First-principles data

an extra K atom in amorphous TaC, relaxed from the largest voids, mean over sites
functional: DFT (r2SCAN)
remark: this method missed its lab check; a learned potential made the glass; an estimate, as the glass settled further at some sites; the glass settled further at some sites; other atoms move most in some hops; single hops understate the barrier to diffusion
saddle-point energy of the lowest-barrier hop relative to bulk K: 4.48 eV

substitutional Sn on an Ga site with added H near the amorphous Al₂O₃/amorphous InGaZnO₄ interface, 2.5 Å into the amorphous InGaZnO4 from interface 2
functional: hybrid DFT (HSE06)
remark: one site in one model
M_tot (spin) for charge state 0: 0.00 μB

monoclinic zirconium(IV) oxide, Sr–Cl complex (SrZr–ClO), in its lowest form at each charge
functional: DFT (r2SCAN)
remark: one charge would lose its carrier to a band; not checked against measurements
double acceptor level (-/2-) above Ev: 4.24 eV
pressure dependence of the (-1/-2) level above EV, d(ET − EV)/dP: 21 meV/GPa
pressure coefficient of EC − ε(-1/-2): -20 meV/GPa

single Pd atom adsorbed on monolayer 1T-ZrS₂
functional: r²SCAN+rVV10
remark: this method missed its lab check on metal adatoms
energy change on adsorbing an isolated atom on the surface (negative if bound): -3.948 eV

α-cristobalite SiO2(101) with 4.9 single silanols per nm², reaction O-H* + V(NEtMe)4 → O-V(NEtMe)3* + HNEtMe (first ligand exchange), 1.63 nm² cell
functional: ωB97M-V//r²SCAN+rVV10
remark: not checked against measurements; other bonds change too
reaction energy from separated reactants to separated products: -1.30 eV
ΔE_rxn from the separated reactants to the adsorbed products, prior to desorption: -2.03 eV
product desorption energy: 0.74 eV

amorphous Ga-Zn oxide (Ga:Zn = 1:1), O atom (bonded to 1 Ga and 2 Zn at 1.79 to 1.89 Å), defect-free, quenched sample 8
functional: r²SCAN with semicore states
remark: such values missed their lab check; a learned potential made the glass
¹⁷O C_Q: 4.41 MHz

copper dialuminide [I4/mcm, no. 140], isolated 1.1 nm thick (100) slab, 11 atomic layers, both faces Al-terminated and cut 1.09 Å above the next Al layer, with 3.5 O atoms/nm² adsorbed in an ordered layer on the top face, 300 K, current along [001]
functional: PBEsol on rescaled r²SCAN geometries
remark: not checked against measurements; partly reconstructed from the ideal cut
ballistic conductance per unit width at E − EF = -0.2 eV: 7.61 G₀/nm
ballistic conductance per unit width at E − EF = -0.1 eV: 7.56 G₀/nm
ballistic conductance per unit width at E − EF = +0.1 eV: 7.10 G₀/nm
ballistic conductance per unit width at E − EF = +0.2 eV: 7.55 G₀/nm

P-doped amorphous SiO2 (PSG) with eight Si atoms for every P atom (simulation cell Si₃₂P₄O₇₄), reaction P-O + HBr → P-Br + H-O of one molecule with one P-O bond, mean over 3 typical bonds
functional: r²SCAN+rVV10
remark: barely checked against measurements; the glass is a bond-switching model; probably about 0.2 eV too low, to judge by coupled cluster on molecules; at some sites a higher saddle may lie on the way
energy barrier relative to the most stable pre-reaction complex at the bond: 2.49 eV

columbium carbide [Fm3̄m, no. 225], O diffusing interstitially, at rest O takes a site of C and pushes that atom out
functional: RPBE + harmonic transition-state theory on rescaled r²SCAN geometries and vibrations
remark: not checked against measurements; most of the impurity would be trapped at vacancies, so a measured diffusivity would be lower; reaching this path from the most stable site may cost more
log10 diffusivity (m²/s, T = 100 °C): -26.8
log10 diffusivity (m²/s, T = 400 °C): -18.4
log10 diffusivity (m²/s, T = 800 °C): -14.6
Arrhenius activation energy Ea of diffusion at 400 °C: 1.39 eV
log10 D0 (D0 in m²/s, T = 400 °C): -8.0

N-vacancy defect near the interface between HfO₂ and GaN(0001), 1.5 Å into the GaN from interface 1, the Ga face, (0001), of GaN against HfO2, at a site bonded to 4 Ga
functional: DFT (r2SCAN)
remark: one site in one model; the defect moves or rebonds away from this site; includes a wider rearrangement of the stack; not converged with the cell's size; the same calculation in HSE06 missed its lab check
effective correlation energy U_eff at charge state +2: -0.25 eV

wurtzite gallium mononitride, Fe–As complex (FeGa–AsN), charge -1, spin 2, about C1 symmetry, nucleus: Fe with 3 N at 1.98 to 2.08 Å and 1 As at 2.31 Å, part of the defect and with the most spin
functional: hybrid DFT (HSE06)
remark: transition-metal guests' couplings missed their lab check; the orbital term is left out, and may be large
principal component of the ⁵⁷Fe hyperfine tensor (smallest in absolute value): -0.47 MHz
⁵⁷Fe hyperfine principal value of intermediate magnitude: -16.3 MHz
largest-magnitude principal value of the ⁵⁷Fe hyperfine tensor: -18.1 MHz
⁵⁷Fe Fermi contact hyperfine term due to core spin polarization: -28.4 MHz

N loss from adsorbed N₂O to give NO* and N* on Mo(110) after preadsorption of 2.3 C5H5 per nm², 1.75 nm² cell
functional: RPBE//rev-vdW-DF2
remark: not checked against measurements; an adsorbed state may be short-lived; it may split as it lands
ΔrE for separately adsorbed species: -1.75 eV

amorphous In-Ga-Zn-O (In:Ga:Zn = 2:1:3), Zn atom (bonded to 4 O; 3.56 Å from the defect) at interstitial H (charge -1; as a hydroxyl; nearest metals Zn at 2.5 Å, Zn at 2.6 Å, In at 2.8 Å, Ga at 3.0 Å and In at 3.2 Å)
functional: LAK on r²SCAN geometries
remark: such values missed their lab check; a learned potential made the glass; it may ionize in a larger cell; metals trap two of the electrons, and in HSE06 such forms are almost never as stable as charge +1; includes a lasting rearrangement of the glass; the sign means little, as η is near 1
⁶⁷Zn quadrupole coupling C_Q (eQV_zz/h): -12.0 MHz

2H-WSe2 [P63/mmc], vacancy of W, net spin 3 μB at charge -1 and 2 μB at charge -2
functional: hybrid DFT (HSE06)
remark: the spin is unsure; an unsure charge correction
mass-weighted displacement ΔQ between charge states -1 and -2: 3.27 amu^½ Å
max. atomic displacement, -1/-2: 0.18 Å

Cl(ads) on CoSi₂(111) (Si termination, I precoverage 6.3 nm⁻²), 1.12 nm² cell
functional: rev-vdW-DF2
remark: this method missed its lab check on clean surfaces; the layer has a lower arrangement that the search missed
E_ads (negative if bound): -3.09 eV
ΔΔE_ads vs. clean surface (positive = weaker binding): 0.13 eV

single Rh atom inserted into an amorphous SiCN:H network with 21 at.% H, charge 0, mean over cells
functional: DFT (r2SCAN)
remark: the glass is a bond-switching model; a saddle is unconfirmed
Bader atomic charge of Rh at the TS of the hop: -0.04 e
transition-state total magnetic moment for migration: 1 μB
NN distance of Rh (migration transition state, TS): 1.82 Å
E_strain(TS) of the amorphous host, migration: 1.01 eV

hydroxylated monoclinic HfO2(-111), with 2.3 terminal OH and 2.3 bridging OH per nm², band of the rock of CH3 bonded to C (mixed with the twist of CH2 bonded to Al and C; the higher in wavenumber of 2 such; one mode per cell) at the reacting site after the step O-H* + AlEt3 → O-AlEt2* + C2H6, 1.3 nm² cell
functional: DFT (PBEsol)
remark: such values missed their lab check in r2SCAN+rVV10; the product may have lower forms
wave number (harmonic): 1144 cm⁻¹

AlP (F-43m) with Si on 3.12% of the Al sites (7.6×10²⁰ cm⁻³), periodic array of neutral dopants, at the undoped r2SCAN lattice, no spin-orbit coupling
functional: DFT (r2SCAN)
remark: not checked against measurements
Fermi level position above the conduction band edge of the undoped host in the rigid-band approximation (RBA) at the same electron count: 0.352 eV
rigid-band DOS at EF of the host at the same n-type carrier concentration: 3.8e+21 per eV per cm³

clean NiSi(010) surface (indexed in Pnma with b as the shortest axis), N atom (bonded to 2 C and Ta, and to Si of the surface) of intact adsorbed Ta(NtBu)(NEt2)3, coverage 0.44 per nm²
functional: PBEsol ΔSCF on r²SCAN+rVV10 geometries
remark: its lab check passed, but had no case like this; the thin slab distorts; the surface is metastable, as it has a lower form
binding energy of the N 1s photoemission line (zero at the Fermi level, calibrated using one measured line): 399.39 eV

interstitial H near the interface of amorphous HfO2 on amorphous Al2O3, 2.7 Å into the amorphous HfO2 from interface 1, bonded to 1 O at charge +1, bonded to 2 Hf at charge -1
functional: HISS
remark: one site in one model; includes a wider rearrangement of the stack; its depth differs with its charge; the same calculation in HSE06 missed its lab check
ε(+1/-1) − E_VBM, a-HfO₂: 4.20 eV

Na/B co-substituted wurtzite ZnO with cation-site fractions of 4.17% Na and 4.17% B, stress-free, one quasi-random Zn44Na2B2O48 cell, uniform polarization reversal through the layered hexagonal structure
functional: r²SCAN+rVV10
average volume per cation in the transition-state structure: 22.35 Å3
c/a ratio at the transition state: 1.349
theoretical E_gap (at the transition state): 1.41 eV

amorphous In-Ga-Zn-O (In:Ga:Zn = 3:2:1), O atom (neighbours In at 2.04 Å (which has 6 O), In at 2.07 Å (5 O), In at 2.12 Å (6 O); 2.58 Å from the defect) at an O vacancy (charge 0; the missing O was bonded to 3 In and 1 Ga; nearest metals Ga at 1.6 Å, In at 2.0 Å, In at 2.6 Å, In at 2.6 Å and In at 3.6 Å), 1 eV broadening, energy scale calibrated to ZnO's measured peak
functional: r²SCAN with a full core hole
remark: not checked against measurements; a learned potential made the glass
O K-edge absorption cross section at the 1st of 2 peaks: 1.02 Mb
X-ray absorption cross-section σ at the 2nd of 2 O K-edge peaks: 0.88 Mb

amorphous In-Ga oxide (In:Ga = 1:2), Ga atom (bonded to 4 O; 3.89 Å from the defect) at interstitial H (charge +1; as a hydroxyl; nearest metals Ga at 2.3 Å, In at 2.6 Å, In at 2.6 Å, Ga at 2.7 Å and Ga at 2.7 Å)
functional: HSE06 on r²SCAN geometries
remark: such values missed their lab check; a learned potential made the glass
quadrupole interaction constant C_Q of the ⁷¹Ga nucleus: 18.0 MHz

gas-phase dissociation CoH(cod) → CoH + cod, cod: 1,5-cyclooctadiene
functional: B2GP-PLYP-D3(BJ)//ωB97X-D3(BJ)
remark: not checked against measurements; a ground state's spin is unsure; spin-contaminated; an electronic state is unsure
bond dissociation energy (BDE) at 0 K: 1.68 eV